| Compound | System | Functional | Remark | Molecular adsorption energy (negative if bound) [eV] |
|---|---|---|---|---|
| amorphous Al2O3 with 7.2 OH per 100 Å² of surface | W(CO)6 adsorbed on a full inhibitor layer of (dimethylamino)trimethylsilane (bound by SiMe3(NMe2) + H* → SiC3H9* + C2H7N; 2.7 per nm²), 1.11 nm² supercell | optB88-vdW//r²SCAN+rVV10 | not checked against measurements; one patch of a glass that a learned potential made; the slab has a lower form | -0.83 |
| bare Cu(111) surface | trichloro(cyclopentadienyl)hafnium adsorbed, 0.88 nm² supercell | RPBE//r²SCAN+rVV10 | not checked against measurements | 1.16 |
| amorphous SiO2 with 4.1 OH per nm² | hexamethyldisilazane adsorbed, 1.45 nm² cell | optB88-vdW//r²SCAN+rVV10 | not checked against measurements; one patch of a glass that a learned potential made; the reference surface relaxed to a lower form; the slab has a lower form | -1.38 |
| amorphous Si3N4 surface with 4.3 NH2 nm⁻² and 4.3 NH nm⁻² | PH3 adsorbed, 1.16 nm² supercell | HSE06-D3(BJ)//r²SCAN+rVV10 | not checked against measurements; one patch of a glass that a learned potential made; the slab has a lower form | -0.43 |
| amorphous Ta2O5 with 4.7 OH per 100 Å² of surface | H2 adsorbed on a full inhibitor layer of butanethiol (bound by BuSH + OH* → C4H9S* + H2O; 3.1 per nm²), 1.27 nm² supercell | r²SCAN+rVV10 | this method missed its lab check on layers' densities and losses; one patch of a glass that a learned potential made; the slab has a lower form | -0.06 |
| bare Ru(0001) surface | tricarbonyl(trimethylenemethane)ruthenium adsorbed on a full inhibitor layer of benzaldehyde (bound by benzaldehyde → C7H5O* + ½ H2; 2.5 per nm²), 1.57 nm² supercell | optB88-vdW//r²SCAN+rVV10 | not checked against measurements | -0.86 |
| amorphous TiO2 with 4.1 OH per 100 Å² of surface | tricarbonyl(trimethylenemethane)ruthenium adsorbed on a full inhibitor layer of trimethoxy(propyl)silane (bound by Si(nPr)(OMe)3 + H* → SiC5H13O2* + CH4O; 2.0 per nm²), 1.46 nm² supercell | ωB97M-V//r²SCAN+rVV10 | not checked against measurements; one patch of a glass that a learned potential made | -0.72 |
| bare W(110) surface | tricarbonyl(trimethylenemethane)ruthenium adsorbed on a full inhibitor layer of pyridine (bound by pyridine → C5H4N* + ½ H2; 4.7 per nm²), less one molecule per cell,, 1.48 nm² supercell | optB88-vdW//r²SCAN+rVV10 | not checked against measurements | -0.76 |
| bare TiN(100) | MoOF4 adsorbed on a full inhibitor layer of butanethiol (bound by BuSH → C4H9S* + ½ H2; 5.6 per nm²), less one molecule per cell,, 1.78 nm² cell | optB88-vdW//r²SCAN+rVV10 | not checked against measurements; it binds more strongly between the inhibitors; the adsorbed precursor is ionized, so this holds only at about one per cell; the reference layer relaxed to a lower form | -0.88 |
| amorphous HfO2 with 6.7 OH per 100 Å² of surface | tetrakis(ethylmethylamido)hafnium adsorbed on a full inhibitor layer of butanethiol (bound by BuSH + OH* → C4H9S* + H2O; 3.3 per nm²), less one molecule per cell,, 1.19 nm² supercell | r²SCAN+rVV10 | not checked against measurements; one patch of a glass that a learned potential made | -1.14 |
| bare Mo(110) surface | HfCl4 adsorbed on a full inhibitor layer of acetylacetone (enol) (bound by Hacac → C5H7O2* + ½ H2; 3.3 per nm²), less one molecule per cell,, 1.54 nm² supercell | r²SCAN+rVV10 | not checked against measurements | -1.54 |
| pristine (110) surface of NiAl | tetrakis(dimethylamido)hafnium adsorbed on a full inhibitor layer of aniline (bound by aniline → C6H6N* + ½ H2; 4.3 per nm²), less one molecule per cell,, 0.92 nm² supercell | r²SCAN+rVV10 | not checked against measurements; crowded by its periodic images | -0.83 |
| Si(100) (2×1) reconstructed surface with every dimer atom capped by one H | tetrakis(dimethylamido)molybdenum adsorbed, 1.18 nm² supercell | r²SCAN+rVV10 | not checked against measurements; an electron probably moves on adsorption | -0.73 |
| adsorbate-free (010) face of NiSi (Miller indices referred to the Pnma cell with b shortest) | MoOCl4 adsorbed, 1.13 nm² supercell | r²SCAN+rVV10 | not checked against measurements; the slab has a lower form | -4.64 |
| hydroxylated monoclinic ZrO2(-111), with 4.5 bridging OH per nm² | dicarbonyl(methylcyclopentadienyl)(nitrosyl)molybdenum adsorbed, 1.33 nm² cell | HSE06-D3(BJ)//r²SCAN+rVV10 | not checked against measurements | -1.22 |
| wurtzite-structure (B4) CoO(0001) with 5.7 bridging OH per nm², standing in for the native oxide of cobalt | pyridine adsorbed, 1.40 nm² supercell | r²SCAN+rVV10 | not checked against measurements; includes a rearrangement of the surface | -1.23 |